At the DFT (r2SCAN) level, the Ce-Ni-Sn compound CeNi$_{2}$Sn$_{2}$ (No. 129) shows a states at the Fermi level per eV per atom of its element (Ce 5d) of 0.63, a states at the Fermi level per eV per atom of its element (Ce 4f) of 0.68, a states at the Fermi level per eV per atom of its element (Ni 3d) of 0.52, a states at the Fermi level per eV per atom of its element (Sn 5s) of 0.031 and a states at the Fermi level per eV per atom of its element (Sn 5p) of 0.32. According to r2SCAN+rVV10, La$_{8}$NTe$_{3}$S$_{3}$ (No. 166) has a states at the Fermi level per eV per atom of its element (La 5d) of 0.45, a states at the Fermi level per eV per atom of its element (La 4f) of 0.062, a states at the Fermi level per eV per atom of its element (N 2p) of 0.013, a states at the Fermi level per eV per atom of its element (Te 5s) of 0.004, a states at the Fermi level per eV per atom of its element (Te 5p) of 0.018 and a states at the Fermi level per eV per atom of its element (S 3p) of 0.023. According to DFT (r2SCAN), the Hf-Cu-Al compound Hf$_{2}$CuAl$_{3}$ (No. 166) has a states at the Fermi level per eV per atom of its element (Hf 5d) of 1.20, a states at the Fermi level per eV per atom of its element (Cu 3d) of 0.13 and a states at the Fermi level per eV per atom of its element (Al 3p) of 0.19. At the DFT (r2SCAN) level, the strontium nickel germanide SrNiGe$_{3}$ (No. 107) shows a states at the Fermi level per eV per atom of its element (Sr 4d) of 0.16, a states at the Fermi level per eV per atom of its element (Ni 3d) of 0.41, a states at the Fermi level per eV per atom of its element (Ge 4s) of 0.046 and a states at the Fermi level per eV per atom of its element (Ge 4p) of 0.30.